Compound; Space group; Functional; Volume [Å³ per atom]
Al2PtNi; Fm-3m, cubic; r2SCAN meta-GGA; 13.2